DFT results

When the GaInZn₂O₅ (101̄0) surface in P6₃/mmc is calculated with r²SCAN, the ΔE_ads(H₂O) at a metal/metalloid cation site is -1.19 eV, the ΔE_ads(NH₃) at a metal/metalloid cation site is -1.27 eV and the relative energy of adsorption ΔE_ad(H₂O) − ΔE_ad(NH₃) at a surface metal or metalloid ion is 0.08 eV. When the hexagonal gadolinia (0001) surface (on: cation) is calculated with r²SCAN, the ΔE_ads(H₂O) at a metal/metalloid cation site is -0.64 eV, the ΔE_ads(NH₃) at a metal/metalloid cation site is -0.67 eV and the relative energy of adsorption ΔE_ad(H₂O) − ΔE_ad(NH₃) at a surface metal or metalloid ion is 0.02 eV. When the Ga₄BaO₇ (001) surface in C2/c is calculated with r²SCAN (remark: with the H2O split), the ΔE_ads(H₂O) at a metal/metalloid cation site is -1.99 eV. When the AlInHgO₄ (110) surface in Imma is calculated with r²SCAN (remark: with the H2O split), the ΔE_ads(H₂O) at a metal/metalloid cation site is -0.83 eV and the relative energy of adsorption ΔE_ad(H₂O) − ΔE_ad(NH₃) at a surface metal or metalloid ion is 0.11 eV. When the zircon-type gadolinium vanadate (100) surface is calculated with r²SCAN, the ΔE_ads(H₂O) at a metal/metalloid cation site is -0.83 eV, the ΔE_ads(CO) at a metal/metalloid cation site is -0.36 eV and the relative energy of adsorption ΔE_ad(CO) − ΔE_ad(H₂O) at a surface metal or metalloid ion is 0.47 eV. When the TiGaNaO₄ (010) surface in Pmmn is calculated with r²SCAN+U, the ΔE_ads(H₂O) at a metal/metalloid cation site is -1.06 eV and the ΔE_ads(NH₃) at a metal/metalloid cation site is -0.75 eV. When the orthorhombic holmium orthoferrite (121) surface is calculated with r²SCAN+U (remark: with the H2O split), the ΔE_ads(H₂O) at a metal/metalloid cation site is -1.80 eV and the relative energy of adsorption ΔE_ad(H₂O) − ΔE_ad(NH₃) at a surface metal or metalloid ion is -0.52 eV. We ran r²SCAN on the strontium hafnate (010) surface in Pnma (remark: with the H2O split) and found that its ΔE_ads(H₂O) at a metal/metalloid cation site is -1.60 eV and its relative energy of adsorption ΔE_ad(CO) − ΔE_ad(H₂O) at a surface metal or metalloid ion is 1.15 eV. When the Mn₄SrO₈ (010) surface in P2₁/c (on: cation) is calculated with r²SCAN, the ΔE_ads(H₂O) at a metal/metalloid cation site is -1.04 eV, the ΔE_ads(NH₃) at a metal/metalloid cation site is -0.82 eV and the relative energy of adsorption ΔE_ad(H₂O) − ΔE_ad(NH₃) at a surface metal or metalloid ion is -0.22 eV. We ran r²SCAN+U on the monoclinic vanadium dioxide (111̄) surface in P2₁/c and found that its ΔE_ads(H₂O) at a metal/metalloid cation site is -0.84 eV, its ΔE_ads(CO) at a metal/metalloid cation site is -0.39 eV and its relative energy of adsorption ΔE_ad(CO) − ΔE_ad(H₂O) at a surface metal or metalloid ion is 0.46 eV. We ran r²SCAN on the SnZr₃O₈ (11̄0) surface in P1 (on: cation) (remark: with the H2O split) and found that its ΔE_ads(H₂O) at a metal/metalloid cation site is -1.97 eV. When the VHfO₄ (010) surface in C2/m is calculated with r²SCAN+U, the ΔE_ads(H₂O) at a metal/metalloid cation site is -1.10 eV, the ΔE_ads(CO) at a metal/metalloid cation site is -0.51 eV and the relative energy of adsorption ΔE_ad(CO) − ΔE_ad(H₂O) at a surface metal or metalloid ion is 0.60 eV. When the V₂In₂O₇ (010) surface in C2/m is calculated with r²SCAN+U, the ΔE_ads(H₂O) at a metal/metalloid cation site is -0.63 eV.